Simulation summary

Task: estimate the r2SCAN+U result for triclinic Cu₇MnCr₈O₃₂ [#2].
Answer: bulk modulus K 81 GPa